crystal; symmetry; theory; overall nucleus-to-nucleus thickness of the 2D sheet [Å]; bulk interlayer spacing [Å]; shortest distance between atoms in adjacent layers [Å]
AlPSe; P21/m; r2SCAN+rVV10; 3.29; 6.02; 3.85
ordered Sn₀.₅Ge₀.₅Se; #26; r2SCAN+rVV10; 2.77; 5.59; 3.37